r2SCAN+rVV10 run on Rb2TlF3 [I4/mmm] finished: volume per atom = 21 Å^3/atom
r²SCAN run on PdTe5 [P-3m1] finished: volume per atom = 29 Å^3/atom
r2SCAN+D4 run on NOF3 [P63mc] finished: volume per atom = 14 Å^3/atom
r2SCAN+rVV10 run on K3VO3S [P21/m] finished: volume per atom = 20 Å^3/atom